| Compound | Space group | Functional | Calculated Eg [eV] |
|---|---|---|---|
| LiIrGe | P4/nmm | HSE | 0.0 |
| Sn4TeS3 | Pmn21 | HSE | 0.8 |